Computed values

At the r²SCAN level, Ni segregated at the Σ9 (114)[1-10] symmetric tilt grain boundary in fcc Rh (substituting for Rh on the boundary plane, one solute atom per 1.23 nm²) (remark: this method missed its lab check) shows an E_seg vs. substitutional solute in bulk Rh (E_seg < 0: segregation favored) of -0.11 eV.
According to RPBE, Mn segregated to the coincidence interface between Rh(111) and N-terminated wurtzite AlN(000-1) (one solute atom per 0.75 nm², matched at 4:3 surface cells, rotated by 30°, AlN strained by -0.1% and -0.1%) (remark: not checked against measurements; an idealized interface, with no sites tried inside the AlN) has a min E_seg vs. substitutional solute in bulk Rh (E_seg < 0: segregation favored) of -0.41 eV.
At the RPBE level, In at the Rh/β-Si3N4 coincidence phase boundary, (111) plane of Rh against (0001) plane of β-Si3N4 (one solute atom per 1.56 nm², matched at 25:3 surface cells, rotated by 30°, Si3N4 strained by 2% and 2%) (remark: not checked against measurements; an idealized interface, with no sites tried inside the Si3N4) shows a min E_seg vs. substitutional solute in bulk Rh (E_seg < 0: segregation favored) of -0.71 eV.
At the RPBE level, Mg at the coherent interface of Rh(111) with Ru(0001) (one solute atom per 0.75 nm², matched at 1:1 surface cells, rotated by 0°, Ru strained by -0.6% and -0.6%) (remark: not checked against measurements; an idealized interface, with no sites tried inside the Ru) shows a min E_seg vs. substitutional solute in bulk Rh (E_seg < 0: segregation favored) of 0.00 eV.